## OH-terminated amorphous HfO₂ (6.7 OH nm⁻²), full inhibitor layer of benzaldehyde (bound by benzaldehyde → benzaldehyde*), 1.19 nm² cell, 0.8 molecules per nm²
r2SCAN+rVV10 results
remark: one more molecule would fit; one patch of a glass that a learned potential made; this layer may not form
mean d_O-Hf at the adsorbate-surface interface: 2.36 Å
mean q_B of the largest adsorbed fragment of each molecule: 0.02 e
inhibitor-induced change in the dipole moment of the cell, relative to the uninhibited surface, positive if its positive end points away from the surface: 0.33 e Å